DFT results

Sn1 Te3 in P21/m, no. 11 was studied in r2SCAN+rVV10, where its average volume per atom equals 33.5 Å3/atom.